LAK on r2SCAN geometries gives an O atom (bonded to 1 Ga and 3 Zn; 3.45 Å from the defect) at interstitial H (charge +1; as a hydroxyl; nearest metals In at 2.5 Å, Zn at 2.5 Å, Zn at 2.7 Å, Zn at 2.7 Å and In at 2.7 Å) in amorphous InGaZnO4 (cooled at 270 K/ps) (remark: such values missed their lab check; a learned potential made the glass) a ¹⁷O quadrupole coupling constant (C_Q) of -2.80 MHz.

r²SCAN gives an O atom (bonded to 1 In, 1 Ga and 1 Zn at 1.88 to 2.06 Å) in amorphous mixed oxide of indium, gallium and zinc in the atomic proportions 1:1:4 (melt-quench model no. 1, without defects) (remark: such values missed their lab check; a learned potential made the glass) a ¹⁷O quadrupole coupling constant (C_Q) of 4.99 MHz and a quadrupolar asymmetry of 0.38.

HSE06 on r2SCAN geometries predicts that an O atom (bonded to 2 In, 1 Ga and 1 Zn; 2.50 Å from the defect) at interstitial H (charge -1; as H on metal; nearest metals Zn at 1.7 Å, Ga at 1.7 Å, Zn at 2.8 Å, Zn at 2.9 Å and Ga at 3.1 Å) in amorphous mixed oxide of indium, gallium and zinc in the atomic proportions 5:1:3 (remark: such values missed their lab check; a learned potential made the glass; usually not the lowest form at this charge; includes a lasting rearrangement of the glass) has a ¹⁷O quadrupole coupling constant (C_Q) of -2.70 MHz.

r²SCAN gives an O atom (bonded to 1 In and 3 Zn; 2.63 Å from the defect) at an O vacancy holding one H (charge -1; as H on metal; the missing O was bonded to 2 In and 2 Zn; nearest metals Zn at 1.6 Å, In at 1.9 Å, Zn at 2.3 Å, In at 2.8 Å and Zn at 3.5 Å) in amorphous mixed oxide of indium, gallium and zinc in the atomic proportions 1:1:2 (remark: such values missed their lab check; a learned potential made the glass; metals trap two of the electrons, and in HSE06 such forms are almost never as stable as charge +1) a ¹⁷O quadrupole coupling constant (C_Q) of -1.97 MHz and a quadrupolar asymmetry of 0.56.

r²SCAN gives an O atom (bonded to 2 In and 1 Ga; 3.25 Å from the defect) at an O vacancy holding one H (charge +1; as H on metal; the missing O was bonded to 3 In and 1 Zn; nearest metals Zn at 1.9 Å, In at 2.1 Å, In at 2.5 Å, In at 2.6 Å and Zn at 3.5 Å) in amorphous mixed oxide of indium, gallium and zinc in the atomic proportions 2:1:1 (remark: such values missed their lab check; a learned potential made the glass) a ¹⁷O quadrupole coupling constant (C_Q) of 4.32 MHz and a quadrupolar asymmetry of 0.51.

HSE06 on r2SCAN geometries gives an O atom (bonded to 4 In; to 3 In without the defect; 2.69 Å from the defect) at an O vacancy holding one H (charge -1; as H on metal; the missing O was bonded to 3 In; nearest metals In at 1.7 Å, In at 2.1 Å, In at 2.3 Å, Ga at 3.0 Å and Zn at 3.1 Å) in amorphous mixed oxide of indium, gallium and zinc in the atomic proportions 4:2:3 (remark: such values missed their lab check; a learned potential made the glass; it may ionize in a larger cell; metals trap two of the electrons, and in HSE06 such forms are almost never as stable as charge +1) a ¹⁷O quadrupole coupling constant (C_Q) of -2.09 MHz.

LAK on r2SCAN geometries predicts that an O atom (bonded to 3 In; 3.04 Å from the defect) at interstitial H (charge -1; as a hydroxyl; nearest metals In at 2.6 Å, In at 2.7 Å, In at 3.0 Å, In at 3.2 Å and In at 3.2 Å) in a-In2O3 (remark: such values missed their lab check; a learned potential made the glass; it may ionize in a larger cell; metals trap two of the electrons, and in HSE06 such forms are almost never as stable as charge +1; includes a lasting rearrangement of the glass) has a ¹⁷O quadrupole coupling constant (C_Q) of 3.68 MHz.

HSE06 on r2SCAN geometries gives an O atom (bonded to 1 In, 1 Ga and 2 Zn; 3.95 Å from the defect) at interstitial H (charge -1; as a hydroxyl; nearest metals Ga at 2.3 Å, Zn at 2.4 Å, Zn at 2.5 Å, Zn at 2.6 Å and Zn at 2.6 Å) in amorphous In-Ga-Zn oxide (In:Ga:Zn = 1:3:6) (remark: such values missed their lab check; a learned potential made the glass; metals trap two of the electrons, and in HSE06 such forms are almost never as stable as charge +1; includes a lasting rearrangement of the glass) a ¹⁷O quadrupole coupling constant (C_Q) of -2.70 MHz.